DFT results

Calculations on a Zn atom (bonded to 5 O; 2.75 Å from the defect) at an O vacancy holding one H (charge -1; as H on metal; the missing O was bonded to 3 Ga; nearest metals Ga at 1.8 Å, Ga at 1.9 Å, Ga at 2.3 Å, Zn at 3.1 Å and Zn at 3.2 Å) in non-crystalline Ga-Zn oxide of metal composition Ga:Zn = 1:1 with r2SCAN (remark: not checked against measurements; a learned potential made the glass; metals trap two of the electrons, and in HSE06 such forms are almost never as stable as charge +1; without the cell's charged background, about 0.2 eV higher per unit of positive charge; with the core hole its sign may differ) yield a Zn 1s XPS binding energy shift (initial-state approximation) referenced to the mean of all Zn sites in the defect-free film of -0.37 eV and an initial-state chemical shift of the Zn 1s XPS binding energy from the same atom's defect-free value of -0.11 eV.
With r2SCAN, we obtain for a Zn atom (bonded to 4 O; 3.14 Å from the defect) at interstitial H (charge -1; as a hydroxyl; nearest metals Ga at 2.4 Å, In at 2.5 Å, In at 2.7 Å, In at 2.9 Å and In at 3.1 Å) in InGaZnO4 in the amorphous state (remark: not checked against measurements; a learned potential made the glass; metals trap two of the electrons, and in HSE06 such forms are almost never as stable as charge +1; includes a lasting rearrangement of the glass; without the cell's charged background, about 0.2 eV higher per unit of positive charge; with the core hole its sign may differ) a Zn 1s XPS binding energy shift (initial-state approximation) referenced to the mean of all Zn sites in the defect-free film of -0.02 eV and an initial-state chemical shift of the Zn 1s XPS binding energy from the same atom's defect-free value of -0.08 eV.
With r2SCAN, we obtain for a Zn atom (bonded to 4 O; 3.95 Å from the defect) at interstitial H (charge -1; as H on metal; nearest metals Ga at 1.6 Å, Zn at 2.1 Å, Zn at 3.0 Å, In at 3.2 Å and Zn at 3.3 Å) in amorphous 1:1:2 indium-gallium-zinc oxide (remark: not checked against measurements; a learned potential made the glass; usually not the lowest form at this charge; includes a lasting rearrangement of the glass; without the cell's charged background, about 0.2 eV higher per unit of positive charge; with the core hole its sign may differ) a Zn 1s XPS binding energy shift (initial-state approximation) referenced to the mean of all Zn sites in the defect-free film of 0.00 eV and an initial-state chemical shift of the Zn 1s XPS binding energy from the same atom's defect-free value of 0.01 eV.
With r2SCAN, we obtain for a Zn atom (bonded to 4 O; 3.59 Å from the defect) at an O vacancy (charge 0; the missing O was bonded to 2 In, 1 Ga and 1 Zn; nearest metals In at 1.6 Å, In at 2.0 Å, Zn at 2.5 Å, Ga at 2.8 Å and Zn at 3.6 Å) in amorphous 5:1:3 indium-gallium-zinc oxide (remark: not checked against measurements; a learned potential made the glass; with the core hole its sign may differ) a Zn 1s XPS binding energy shift (initial-state approximation) referenced to the mean of all Zn sites in the defect-free film of 0.16 eV and an initial-state chemical shift of the Zn 1s XPS binding energy from the same atom's defect-free value of 0.07 eV.
With r2SCAN, we obtain for a Zn atom (with a share of the trapped electrons; neighbours O at 1.94 and 2.10 Å; nearest metal Zn at 2.40 Å; 4.4 Å from the defect) at an O vacancy holding one H (charge -1; as H on metal; the missing O was bonded to 2 In and 2 Zn; nearest metals Zn at 1.8 Å, In at 2.0 Å, In at 2.3 Å, Zn at 2.4 Å and Zn at 3.3 Å) in non-crystalline In-Zn oxide of metal composition In:Zn = 1:3 (remark: not checked against measurements; a learned potential made the glass; it may ionize in a larger cell; metals trap two of the electrons, and in HSE06 such forms are almost never as stable as charge +1; without the cell's charged background, about 0.2 eV higher per unit of positive charge; with the core hole its sign may differ) a Zn 1s XPS binding energy shift (initial-state approximation) referenced to the mean of all Zn sites in the defect-free film of 0.96 eV and an initial-state chemical shift of the Zn 1s XPS binding energy from the same atom's defect-free value of 0.53 eV.
With r2SCAN, we obtain for a Zn atom (bonded to 4 O; 2.85 Å from the defect) at interstitial H (charge +1; as a hydroxyl; nearest metals Ga at 2.5 Å, Zn at 2.6 Å, In at 2.7 Å, Zn at 2.8 Å and In at 3.0 Å) in amorphous 2:1:1 indium-gallium-zinc oxide (remark: not checked against measurements; a learned potential made the glass; includes a lasting rearrangement of the glass; without the cell's charged background, about 0.2 eV higher per unit of positive charge; with the core hole its sign may differ) a Zn 1s XPS binding energy shift (initial-state approximation) referenced to the mean of all Zn sites in the defect-free film of -0.06 eV and an initial-state chemical shift of the Zn 1s XPS binding energy from the same atom's defect-free value of 0.06 eV.
With r2SCAN, we obtain for a Zn atom (bonded to 5 O; 3.71 Å from the defect) at an O vacancy holding two H (charge 0; as two H on metals; the missing O was bonded to 1 In, 1 Ga and 1 Zn; nearest metals Zn at 1.9 Å, Ga at 1.9 Å, In at 2.3 Å, Zn at 3.4 Å and Zn at 3.5 Å) in amorphous 5:1:6 indium-gallium-zinc oxide (remark: not checked against measurements; a learned potential made the glass; with the core hole its sign may differ) a Zn 1s XPS binding energy shift (initial-state approximation) referenced to the mean of all Zn sites in the defect-free film of 0.04 eV and an initial-state chemical shift of the Zn 1s XPS binding energy from the same atom's defect-free value of 0.10 eV.
With r2SCAN, we obtain for a Zn atom (bonded to 4 O; 3.66 Å from the defect) at an O vacancy (charge 0; the missing O was bonded to 4 Zn; nearest metals Zn at 1.5 Å, Zn at 1.8 Å, Zn at 1.9 Å, Zn at 3.2 Å and Zn at 3.3 Å) in amorphous In-Ga-Zn oxide (In:Ga:Zn = 1:1:4) (remark: not checked against measurements; a learned potential made the glass; with the core hole its sign may differ) a Zn 1s XPS binding energy shift (initial-state approximation) referenced to the mean of all Zn sites in the defect-free film of -0.13 eV and an initial-state chemical shift of the Zn 1s XPS binding energy from the same atom's defect-free value of -0.08 eV.
With r2SCAN, we obtain for a Zn atom (bonded to 4 O; 3.67 Å from the defect) at an O vacancy holding one H (charge -1; as H on metal; the missing O was bonded to 1 In and 2 Ga; nearest metals Ga at 1.5 Å, Ga at 1.7 Å, In at 2.7 Å, Zn at 3.1 Å and In at 3.5 Å) in amorphous In-Ga-Zn oxide (In:Ga:Zn = 1:3:2) (remark: not checked against measurements; a learned potential made the glass; metals trap two of the electrons, and in HSE06 such forms are almost never as stable as charge +1; without the cell's charged background, about 0.2 eV higher per unit of positive charge; with the core hole its sign may differ) a Zn 1s XPS binding energy shift (initial-state approximation) referenced to the mean of all Zn sites in the defect-free film of 0.00 eV and an initial-state chemical shift of the Zn 1s XPS binding energy from the same atom's defect-free value of 0.06 eV.
With r2SCAN, we obtain for a Zn atom (bonded to 4 O; 2.35 Å from the defect) at interstitial H (charge -1; as a hydroxyl; nearest metals Zn at 2.3 Å, Zn at 2.5 Å, Zn at 2.7 Å, In at 2.7 Å and In at 2.8 Å) in amorphous In-Ga-Zn oxide (In:Ga:Zn = 4:2:3) (remark: not checked against measurements; a learned potential made the glass; it may ionize in a larger cell; metals trap two of the electrons, and in HSE06 such forms are almost never as stable as charge +1; without the cell's charged background, about 0.2 eV higher per unit of positive charge; with the core hole its sign may differ) a Zn 1s XPS binding energy shift (initial-state approximation) referenced to the mean of all Zn sites in the defect-free film of 0.38 eV and an initial-state chemical shift of the Zn 1s XPS binding energy from the same atom's defect-free value of 0.27 eV.
With r2SCAN, we obtain for a Zn atom (bonded to 4 O; 3.71 Å from the defect) at interstitial H (charge -1; as a hydroxyl; nearest metals Ga at 2.5 Å, Ga at 2.6 Å, Ga at 2.9 Å, Ga at 3.0 Å and Zn at 3.2 Å) in amorphous 1:2:1 indium-gallium-zinc oxide (remark: not checked against measurements; a learned potential made the glass; metals trap two of the electrons, and in HSE06 such forms are almost never as stable as charge +1; without the cell's charged background, about 0.2 eV higher per unit of positive charge; with the core hole its sign may differ) a Zn 1s XPS binding energy shift (initial-state approximation) referenced to the mean of all Zn sites in the defect-free film of -0.33 eV and an initial-state chemical shift of the Zn 1s XPS binding energy from the same atom's defect-free value of 0.00 eV.
With r2SCAN, we obtain for a Zn atom (bonded to 4 O; 2.61 Å from the defect) at an O vacancy holding one H (charge +1; as H on metal; the missing O was bonded to 1 In and 4 Zn; nearest metals Zn at 1.8 Å, Zn at 2.2 Å, In at 2.2 Å, Zn at 2.6 Å and Zn at 2.7 Å) in non-crystalline In-Zn oxide of metal composition In:Zn = 1:5 (remark: not checked against measurements; a learned potential made the glass; without the cell's charged background, about 0.2 eV higher per unit of positive charge; with the core hole its sign may differ) a Zn 1s XPS binding energy shift (initial-state approximation) referenced to the mean of all Zn sites in the defect-free film of 0.38 eV and an initial-state chemical shift of the Zn 1s XPS binding energy from the same atom's defect-free value of 0.12 eV.
With r2SCAN, we obtain for a Zn atom (neighbours O at 1.91, 1.91 and 1.93 Å; H at 1.66 Å; nearest metal In at 2.87 Å; 1.66 Å from the defect) at interstitial H (charge -1; as H on metal; nearest metals Zn at 1.7 Å, In at 2.0 Å, Zn at 2.7 Å, In at 2.8 Å and In at 3.2 Å) in non-crystalline In-Zn oxide of metal composition In:Zn = 2:1 (remark: not checked against measurements; a learned potential made the glass; usually not the lowest form at this charge; without the cell's charged background, about 0.2 eV higher per unit of positive charge; with the core hole its sign may differ) a Zn 1s XPS binding energy shift (initial-state approximation) referenced to the mean of all Zn sites in the defect-free film of 0.15 eV and an initial-state chemical shift of the Zn 1s XPS binding energy from the same atom's defect-free value of 0.28 eV.